## Cr1 La2 P4 Ru3 in P-4m2, no. 115
DFT (r2SCAN) results
energy of formation: -0.98 eV/atom

## Bi1 F1 Te1 in P3m1, no. 156
RPA@r2SCAN results
energy of formation: -1.14 eV/atom

## SrCuNiP2 in C2
DFT (r2SCAN) results
energy of formation: -0.74 eV/atom

## Ge1 Ni1 Zr1 in P4/nmm, no. 129
DFT (r2SCAN) results
energy of formation: -0.80 eV/atom

## Cu1 Pd1 Sc3 in P2/m, no. 10
DFT (PBEsol) results
energy of formation: -0.36 eV/atom

## Sc2Pt8P in P4/mmm
DFT (PBEsol) results
energy of formation: -0.95 eV/atom

## Cu2 Fe1 Pt3 in P4/mmm, no. 123
DFT (LDA) results
remark: doubtful: it includes the strain energy of another functional's geometry
energy of formation: -0.08 eV/atom

## Al2 Cu3 Pd1 Zr2 in P3m1, no. 156
SOGGA results
energy of formation: -0.48 eV/atom

## Au5 Ru1 in C2/m, no. 12
hybrid DFT (HSE06) results
energy of formation: 0.25 eV/atom

## Ir1 Mo1 Sc1 Ta1 in F-43m, no. 216
WC results
energy of formation: -0.45 eV/atom

## VRuPd2 in P4/mmm
RPA@PBEsol results
remark: doubtful: it includes the strain energy of another functional's geometry
energy of formation: -0.16 eV/atom

## Al1 Pd3 in Pm-3m, no. 221
TM results
energy of formation: -0.58 eV/atom